diffusion of Ge along the Σ11 (113)[1-10] symmetric tilt GB in fcc Rh was studied in RPBE (remark: the same calculation in r2SCAN missed its lab check), where its segregation energy relative to the most stable site in bulk Rh (negative = favourable) equals -0.28 eV. interfacial diffusion of Mn at the Rh(111)/α-Al<sub>2</sub>O<sub>3</sub>(0001) coincidence interface with Al termination (3:1 supercell match, relative rotation 30°, with the strain (-2.2% and -2.2%) applied to Al<sub>2</sub>O<sub>3</sub>) was studied in r²SCAN (remark: this method missed its lab check; an idealized interface; the cell's two interfaces act on each other across the thin layer), where its segregation energy relative to the most stable site in bulk Rh (negative = favourable) equals -0.24 eV.